At the PBEsol on HSE06 geometries level, a Si dangling bond (backed by two Si and one Ge, a centre of the Pb family) (charge 0; spin moment 1 μB; 0.9 Å into the Si0.5Ge0.5 from the interface; nearest its centre are Si at 0.0 Å, Si at 2.3 Å and Si at 2.3 Å) in a stack of SiO2 on Si0.5Ge0.5(001) biaxially strained to the Si lattice constant (remark: atoms' shifts narrowly missed their lab check; one small model of the interface; the alloy is an ordered stand-in) shows an initial-state Ge 2p binding energy shift due to the defect, for a single atom 3.7 Å from the defect centre of -0.01 eV, an initial-state Si 2p binding energy shift due to the defect, for a single atom 3.7 Å from the defect centre of -0.02 eV, an initial-state Si 2p binding energy shift due to the defect, for a single atom 3.8 Å from the defect centre of -0.01 eV, an initial-state Ge 2p binding energy shift due to the defect, for a single atom 3.8 Å from the defect centre of 0.02 eV, an initial-state Ge 2p binding energy shift due to the defect, for a single atom 3.9 Å from the defect centre of -0.02 eV and an initial-state Si 2p binding energy shift due to the defect, for a single atom 4.0 Å from the defect centre of -0.01 eV.